First-principles data

monoclinic zirconium(IV) oxide (P2₁/c), Si_Zr-Si_Zr complex, charge +1, spin 1/2, about C1 symmetry, nucleus: Zr with 7 O at 2.05 to 2.26 Å, 2.21 Å from the atom with the most spin by HSE06 hybrid DFT (remark: the isotropic part lacks core polarization) -> axial hyperfine parameter b of ⁹¹Zr (defined by A∥ = a + 2b) 0.71 MHz
wurtzite aluminium nitride (P6₃mc), Ti_Al-Zr_Al complex, charge +1, spin 1/2, about Cs symmetry, nucleus: Zr with 5 N at 2.03 to 2.87 Å, part of the defect, 3.12 Å from the atom with the most spin by DD-PBE0 on HSE06 geometries (remark: hardly checked against measurements for such a metal; the isotropic part lacks core polarization) -> axial hyperfine parameter b of ⁹¹Zr (defined by A∥ = a + 2b) -1.92 MHz
HfZrO4 (Pc), Co on Hf's site, polar orthorhombic phase, Hf and Zr in alternate (001) planes, charge +1, spin 1, about C1 symmetry, nucleus: Zr with 7 O at 2.08 to 2.29 Å, 3.63 Å from the atom with the most spin by PBEsol on HSE06 geometries (remark: hardly checked against measurements for such a metal; a lower, rearranged state exists; the ground state is unsure; another electronic state than HSE06's; the isotropic part lacks core polarization) -> axial hyperfine parameter b of ⁹¹Zr (defined by A∥ = a + 2b) -1.01 MHz
monoclinic HfO2 (P21/c), In on Hf's site next to Zr on Hf's site, charge +1, spin 1, about C1 symmetry, nucleus: Zr with 7 O at 2.04 to 2.22 Å, part of the defect, 2.15 Å from the atom with the most spin by HSE06 hybrid DFT (remark: the isotropic part lacks core polarization) -> axial hyperfine parameter b of ⁹¹Zr (defined by A∥ = a + 2b) -0.29 MHz
alpha-quartz SiO2 (P3221), As on Si's site next to Zr on Si's site, charge 0, spin 1/2, about C1 symmetry, nucleus: Zr with 5 O at 1.92 to 2.84 Å, part of the defect, 3.25 Å from the atom with the most spin by DD-PBE0 on HSE06 geometries (remark: this charge is never the stable one; the isotropic part lacks core polarization) -> axial hyperfine parameter b of ⁹¹Zr (defined by A∥ = a + 2b) -0.19 MHz
α-aluminum(III) oxide (R3̄c), Y_Al-Zr_Al complex, charge 0, spin 1/2, about C3 symmetry, nucleus: Zr with 6 O at 2.05 to 2.16 Å, part of the defect and with the most spin by PBEsol on HSE06 geometries (remark: hardly checked against measurements for such a metal; the orbital term is left out, and may be large; the isotropic part lacks core polarization) -> axial hyperfine parameter b of ⁹¹Zr (defined by A∥ = a + 2b) -18.1 MHz
β-gallium sesquioxide, Ca_Ga-Zr_Ga complex, charge +1, spin 1/2, on the Ga site with 6 O at a mean 2.00 Å and the Ga site with 6 O at a mean 2.00 Å, about C1 symmetry, nucleus: Zr with 6 O at 1.96 to 2.18 Å, part of the defect, 5.15 Å from the atom with the most spin by HSE06 hybrid DFT (remark: the isotropic part lacks core polarization) -> axial hyperfine parameter b of ⁹¹Zr (defined by A∥ = a + 2b) -0.04 MHz
rocksalt magnesium monoxide, Zr_Mg defect, charge +1, spin 1/2, about D4h symmetry, nucleus: Zr with 6 O at 2.10 to 2.18 Å, part of the defect and with the most spin by DD-PBE0 on HSE06 geometries (remark: hardly checked against measurements for such a metal; the orbital term is left out, and may be large; the isotropic part lacks core polarization) -> axial hyperfine parameter b of ⁹¹Zr (defined by A∥ = a + 2b) 25.1 MHz
zircon-type ZrSiO₄, P_Si-Y_Zr complex, charge +1, spin 1/2, about Cs symmetry, nucleus: Zr with 8 O at 2.06 to 2.28 Å, 2.28 Å from the atom with the most spin by HSE06 hybrid DFT (remark: the isotropic part lacks core polarization) -> axial hyperfine parameter b of ⁹¹Zr (defined by A∥ = a + 2b) 0.38 MHz